First-principles data

According to harmonic transition-state theory on rev-vdW-DF2, the surface step CH3NC(CH2)O* + O* → CH3NC(CH)O* + OH* on the (10-11) face of ruthenium (remark: this method missed its lab check on barriers) has a log10(kf/s⁻¹) at 200 °C, per site at unit coverages of -0.5, a log10(kf/s⁻¹) at 300 °C, per site at unit coverages of 2.0, a log10(kf/s⁻¹) at 400 °C, per site at unit coverages of 3.7 and a base-10 logarithm of the per-site reverse rate constant in s⁻¹ at 300 °C and unit coverages of 5.4.
At the harmonic transition-state theory on RPBE//rev-vdW-DF2 level, the reaction SiF3CH3* → CH3* + SiF3* on Mo(110) (remark: the saddle is mainly another motion than the bond's breaking; the reactant is unbound in this method, so this means little) shows a log10 kf(200 °C) in s⁻¹ of 2.0, a log10 kf(300 °C) in s⁻¹ of 3.5 and a log10 kf(400 °C) in s⁻¹ of 4.6.
According to harmonic transition-state theory on r2SCAN+rVV10//rev-vdW-DF2, the reaction CH4* → CH3* + H* on Rh(111) precovered with 7.9 CH3 per nm² (1.01 nm² cell) (remark: the same calculation in rev-vdW-DF2 missed its lab check on clean surfaces' barriers; the barrier may be too high, as the path starts above the reactants' lowest state; the layer rearranges into a higher form than its reference, and a lower one may exist; the search may have missed a lower arrangement of the layer; the slab's lower magnetic state isn't used) has a log10 kf(200 °C) in s⁻¹ of -5.4, a log10 kf(300 °C) in s⁻¹ of -2.8, a log10 kf(400 °C) in s⁻¹ of -1.0 and a decadic logarithm of the reactive sticking coefficient at 300 °C in the absence of blocking by the layer of -14.4.